First-principles data

Formula & Symmetry & Case & Functional & ΔEf [eV/atom] \\
\hline
Ru₄B & P6̄m2 & - & DFT (r2SCAN) & -0.1 \\
Sc₄N₃ & Cmmm & no spin & DFT (r2SCAN) & -1.9 \\
Fr4MnCl6 & R-3c & - & r²SCAN+U+rVV10 & -2.1 \\
Ni3Pd5Se & Amm2 & - & DFT (r2SCAN) & 0.0 \\
Sc₃Mn₂Si₃ & Cmcm & - & DFT (r2SCAN) & -0.7 \\
TlFeO₂ & Ima2 & - & r²SCAN+U & -1.3 \\
RuV2O5 & P2/c & - & r²SCAN+U & -2.0 \\
A15 triniobium germanide & - & no spin & DFT (r2SCAN) & -0.3 \\
Ag₂OF & Pbam & - & DFT (r2SCAN) & -0.6 \\
Fe₅GeSi₄ & P3̄m1 & - & DFT (r2SCAN) & -0.1 \\
Li2MnF3 & P4/mmm & - & hybrid DFT (HSE06) & -2.6 \\
FeCuC & C2/m & - & DFT (r2SCAN) & 0.1 \\
Y₂Si & I4/mcm & - & DFT (r2SCAN) & -0.6 \\
Y₂CoTi₂N₅ & P1̄ & - & DFT (r2SCAN) & -1.6 \\
Cu₃InO₆ & C2/m & - & DFT (r2SCAN) & -0.9 \\
MgAl₃GeN₅ & R3m & - & DFT (r2SCAN) & -1.1 \\
Na₂CuO₂ & C2/m & - & r²SCAN+U & -1.2 \\
NiTi₂V₂N₃ & P3 & - & DFT (r2SCAN) & -1.3 \\
Cu₁₅Ga₂Sb₃ & P3 & no spin & r²SCAN+rVV10 & 0.1 \\
MgCoPdO3 & P2/m & - & r²SCAN+U & -1.7 \\
Ti5Mn4 & R-3 & - & DFT (r2SCAN) & -0.1 \\
Ag3BiCl7 & Cm & - & rev-vdW-DF2 & -0.7 \\
Zn₂Ni₂O₅ & Cmm2 & - & r²SCAN+U & -1.3 \\
Cu₂FeSc₄AlO₁₀ & P6̄m2 & - & r²SCAN+U & -3.0 \\